DFT results

## V2Hf3O10 (space group R-3m)
PBEsol results
electronic density of states near the Fermi level (within about 0.4 eV): 0.303 states/eV per atom
spin polarization near the Fermi level: 99.96 %
maximum local spin moment: 0.895 μ_B